DFT results

HfTaSi, (001) film, about 7 Å thick (on the ordered crystal's own axes), with Ti for the outermost Hf
functional: LDA
density of states within about 0.2 eV of the Fermi level: 0.695 states/eV per atom

YPdSn (P-62m), point defect Zr(Y), 11.1% Zr doping
functional: HSE12s
density of states within about 0.4 eV of the Fermi level: 0.306 states/eV per atom

LiTl2GaF6 (P-3m1)
functional: SevenNet-l3i5 (machine-learned potential)
elastic constant C11: 41.46 GPa
elastic constant C12: 22.49 GPa
elastic constant C13: 5.99 GPa
elastic constant C33: 70.69 GPa
elastic constant C44: -3.23 GPa

ScPt2In (Fm-3m)
functional: vdW-DF3-opt1
density of states within about 0.2 eV of the Fermi level: 0.456 states/eV per atom
mean Fermi velocity: 7.493 10⁵ m/s

Hf7TaC6N2 (Cm), neutral Ta-on-Hf antisite (site 6 of 7), 48-atom cell, from the pure elements
functional: r2SCAN+SOC
remark: doubtful: it includes the strain energy of another functional's geometry
formation energy: 0.82 eV

Fr2PdBr6 (Fm-3m), neutral point defect Vac(Fr), vs. pure elements, 36 atoms/cell
functional: PBEsol
formation energy: 4.85 eV

TaPtGe (Pnma)
functional: optPBE-vdW
remark: doubtful: it includes the strain energy of another functional's geometry
formation energy: -0.34 eV per atom

ScPtAg (P4/nmm), neutral point defect Sc(Ag), supercell size: 24 atoms
functional: r2SCAN
mean outward shift of the defect site's first shell of neighbours: 0.017 Å
largest shift of a host atom: 0.251 Å

SrO3 (100) (Aea2), 8.8 Å thick
functional: mBEEF
remark: doubtful: it includes the strain energy of another functional's geometry
surface energy: 0.53 J/m²

L12 Ni3Ge, point defect In(Ge), 1 in every 8 substituted
functional: optB86b-vdW
remark: doubtful: it includes the strain energy of another functional's geometry
substitution energy: 1.06 eV

Sr2Ir2Si (100) (C2/c), 9.6 Å thick
functional: PBEsol
surface energy: 1.06 J/m²

Sr2CdPAs (110) (Cmc21), 12.6 Å thick
functional: PET-MAD-S 1.6+D3(BJ) (machine-learned potential)
surface energy: 1.15 J/m²

MgZn2S2Te (Imm2), Li substituting for Mg, 1 in 5
functional: r2SCAN+SOC
remark: doubtful: it includes the strain energy of another functional's geometry
substitution energy: 0.60 eV

SrRh4Si3 (P4/mmm), neutral point defect Sr(i), supercell size: 32 atoms
functional: HISS
density of states within about 0.4 eV of the Fermi level: 0.328 states/eV per atom

IrAg2CuAl4 (P3m1)
functional: LDA
remark: doubtful: it includes the strain energy of another functional's geometry
formation energy: -0.31 eV per atom

CoPt3 (P4/mmm), (110) surface, 5.8 Å film
functional: PET-OMat-S (machine-learned potential)
surface energy: 2.11 J/m²

HfV6Sn6 (P6/mmm)
functional: PET-MAD-S 1.6 (machine-learned potential)
shear modulus (Hill average): 75.84 GPa
Young's modulus (Hill average): 186.3 GPa
elastic constant C11: 244.6 GPa
elastic constant C12: 88.89 GPa
elastic constant C13: 47.45 GPa
elastic constant C33: 188.8 GPa

NpNi2Ge2 (100) (I4/mmm), 4.0 Å thick
functional: PBEsol+SOC
remark: not the ground state
surface energy: 1.41 J/m²

Mn3WO6 (R3), neutral point defect Vac(Mn) (site 2 of 3), supercell size: 40 atoms
functional: r2SCAN
net spin moment of the cell: 17 μB
largest spin moment on one atom: 4.307 μB

N2S3Cl2 (chlorothiodithiazyl chloride) (P21), two-dimensional (2D) nanosheet, 3-layer
functional: LDA
remark: doubtful
electron affinity: 4.38 eV

Sr4Mg3 (Cmmm), point defect In(Mg), 1 in every 12 substituted
functional: r2SCAN+rVV10
remark: doubtful
substitution energy: -0.84 eV

MgHfAl2 (P4/mmm), Ag substituting for Mg, 1 in 8
functional: r2SCAN+SOC
remark: doubtful
substitution energy: -0.16 eV

Sn4Ge3Si9 (Pm), neutral point defect Vac(Ge) (next to 2 Ge, 1 Si and 1 Sn), vs. pure elements, 32 atoms/cell
functional: r2SCAN+rVV10
remark: doubtful
formation energy: 1.85 eV

Ca2CrTaO6 (C2/m)
functional: r2SCAN+rVV10
remark: not the ground state
largest spin moment on one atom: 2.500 μB